DFT results

[SevenNet-0 (machine-learned potential)] V2Pd9Al (space group P4/mmm), Ta atom occupying a vanadium lattice site, 1 in every 8 substituted: substitutional energy = -1.37 eV
[DFT (r2SCAN)] TaW3Mo2 (space group P4/mmm), Bi atom occupying a W lattice site (next to 4 Mo and 4 W), 1 in every 12 substituted: density of states within about 0.4 eV of the Fermi energy = 0.530 states/eV per atom
[WC] WRh2Cu(100) surface (space group I4/mmm), 7.7-Å-thick slab (remark: doubtful: it includes the strain energy of another functional's geometry): surface energy = 3.05 J/m2
[DFT (r2SCAN)] Ca2Mg3La (space group P4/mmm), neutral antisite Mg on the La sublattice, 72-site supercell (remark: doubtful: the result may have an error that comes from the set-up or the analysis): average nearest-neighbor outward relaxation at the defect site = -0.112 Å
[DFT (r2SCAN)] La2PtGa(100) surface (space group P2_1/m), 5.7-Å-thick slab: work function φ = 2.63 eV
[hybrid DFT (HSE06)] Cs3Tl2GaO6 (space group C2/m): mean nearest-neighbour (NN) distance of thallium for a coordination number of 6 = 2.332 Å, mean nearest-neighbour (NN) distance of gallium for a coordination number of 6 = 2.101 Å
[rev-vdW-DF2] Bi3SeS3(010) surface (space group P2_1/m), 7.7-Å-thick slab: electron affinity (EA) = 4.21 eV
[DFT-PBEsol] Ag2AlGaTe4 (space group I-4): atomic volume = 29.9 Å^3/atom